Computed values

Task: estimate the r²SCAN result for the Mo-Ga compound MoGa5 in P6322.
Answer: free-carrier plasma frequency 3.90 eV, v_F,rms 8.22 ×10⁵ m/s, ρλ 27.1 ×10⁻¹⁶ Ω m², minimum unscreened plasma frequency 3.01 eV, maximum plasma frequency 4.28 eV and ρ_0λ along the best axis 23.0 ×10⁻¹⁶ Ω m²

Task: estimate the r²SCAN result for the calcium cobalt ruthenium carbide CaCoRuC2 in I-4m2.
Answer: free-carrier plasma frequency 3.87 eV, v_F,rms 4.65 ×10⁵ m/s, ρλ 16.2 ×10⁻¹⁶ Ω m², minimum unscreened plasma frequency 3.28 eV, maximum plasma frequency 4.14 eV and ρ_0λ along the best axis 14.3 ×10⁻¹⁶ Ω m²

Q: What does r²SCAN give for RhIrAsO6 in P-31c?
A: The free-carrier plasma frequency is 1.55 eV, the v_F,rms is 1.63 ×10⁵ m/s, the ρλ is 35.6 ×10⁻¹⁶ Ω m², the minimum unscreened plasma frequency is 1.20 eV, the maximum plasma frequency is 1.70 eV and the ρ_0λ along the best axis is 29.9 ×10⁻¹⁶ Ω m².

Task: estimate the r2SCAN+rVV10 result for PtAlSe4 in P2/m.
Answer: free-carrier plasma frequency 3.35 eV, v_F,rms 7.47 ×10⁵ m/s, ρλ 33.6 ×10⁻¹⁶ Ω m², minimum unscreened plasma frequency 0.98 eV, maximum plasma frequency 5.60 eV and ρ_0λ along the best axis 12.3 ×10⁻¹⁶ Ω m²

Q: What does r²SCAN give for the scandium manganese germanide ScMn4Ge6 in I-42m?
A: The free-carrier plasma frequency is 1.13 eV, the v_F,rms is 1.79 ×10⁵ m/s, the ρλ is 78.0 ×10⁻¹⁶ Ω m², the minimum unscreened plasma frequency is 1.07 eV, the maximum plasma frequency is 1.25 eV and the ρ_0λ along the best axis is 64.2 ×10⁻¹⁶ Ω m².

Q: What does r²SCAN give for Ni2PdGe4 in R-3m?
A: The free-carrier plasma frequency is 6.36 eV, the v_F,rms is 8.87 ×10⁵ m/s, the ρλ is 10.9 ×10⁻¹⁶ Ω m², the minimum unscreened plasma frequency is 4.26 eV, the maximum plasma frequency is 7.18 eV and the ρ_0λ along the best axis is 8.57 ×10⁻¹⁶ Ω m².

Task: estimate the r²SCAN result for the Pd-Ag-Au compound Pd3Ag4Au4 in Immm.
Answer: free-carrier plasma frequency 6.49 eV, v_F,rms 9.67 ×10⁵ m/s, ρλ 11.7 ×10⁻¹⁶ Ω m², minimum unscreened plasma frequency 5.90 eV, maximum plasma frequency 7.31 eV and ρ_0λ along the best axis 8.45 ×10⁻¹⁶ Ω m²

Q: What does r2SCAN+rVV10 give for V2CSe2 in P-3m1?
A: The free-carrier plasma frequency is 1.88 eV, the v_F,rms is 3.02 ×10⁵ m/s, the ρλ is 47.2 ×10⁻¹⁶ Ω m², the minimum unscreened plasma frequency is 0.58 eV, the maximum plasma frequency is 2.27 eV and the ρ_0λ along the best axis is 32.7 ×10⁻¹⁶ Ω m².